DFT results

Compound, Symmetry, Case, Theory, Remark, Result
Sr3Ag2Ga7, C2/m, "neutral Sr vacancy (20-fold site), 36-atom cell, from the pure elements", HSE06, doubtful: it includes the strain energy of another functional's geometry, defect formation energy 2.27 eV
cesium tetrafluoroantimonate(III) (CsSbF4), C2, -, mBEEF, doubtful, hole conductivity effective mass (directional harmonic mean) 5.327 m_e
Zr3NbC2N2, R-3m, "tungsten dopant on a niobium site, site fraction 1/4", r2SCAN+SOC, doubtful: it includes the strain energy of another functional's geometry, energy of substitution 1.61 eV
copper(II) molybdate-III, -, "arsenic dopant on a copper site, site fraction 1/4", PBEsol, not the ground state, energy of substitution -1.19 eV
KBaSb, F-43m, -, PBEsol, -, ΔEf -0.76 eV per atom
Pt4S2Se3Te3, -, "bromine dopant on a tellurium site (site 1 of 3) in a sheet, site fraction 1/6", HSE06+D3(BJ), -, computed energy separation between the highest filled and lowest empty states 0.000 eV
Pd3AsSe, C2/m, "(100) surface, 15.3 Å film", HSEsol, -, computed Eg 0.00 eV
Cr3NbTi2N6, P3m1, "neutral N vacancy (site 6 of 6), 48-atom cell", PBEsol+DMFT, -, largest local d moment surviving at long times in the paramagnet 2.685 μ_B; max. instantaneous d moment 2.950 μ_B
CuAgBiO3, Pc, -, PBEsol, -, mean atomic volume 14.0 Å³/atom
KCr5S8, C2/m, -, HSE06, not the ground state, computed max. energy gap near EF 1.730 eV; computed energy separation between the highest filled and lowest empty states 1.730 eV; highest spin magnetic moment among all atomic sites 2.983 μ_B
CoNi5Zn6, Cmmm, -, PBEsol, doubtful: it relaxed to a cell whose proportions differ from the given one's by over 8%, mean atomic volume 11.5 Å³/atom
Mg4Au3Ge, P4/mmm, "neutral Mg-on-Au antisite (next to 6 Au and 8 Mg), 32-atom cell", r2SCAN, -, average outward breathing displacement of the defect's nearest neighbours 0.040 Å; largest displacement magnitude among host-lattice atoms 0.261 Å
Pt2NiAl4, R-3m, "(10-10) surface, 6.0 Å film", HISS, -, DOS within ~0.2 eV of EF 0.280 states/eV per atom
B19 WIr, -, -, r2SCAN+SOC, -, ΔEf -0.29 eV per atom
Tl3OAt, P63/mmc, -, HSE06, -, computed Eg 1.78 eV
CaNbBi2O8, Cmmm, "(010) face, d_slab = 10.7 Å", r2SCAN, -, DOS within ~0.2 eV of EF 0.154 states/eV per atom